Calculated properties

crystal; symmetry; system; theory; result
ordered Sn0.25Si0.375Ge0.375; Pm; m/n superlattice, m = 1, n = 1; DFT-PBE; cell volume per atom 25.2 Å³ per atom
NiPtFe2 intermetallic; P4/mmm; m/n superlattice, m = 3, n = 3; SevenNet-0 (machine-learned potential); E_f -0.10 eV atom⁻¹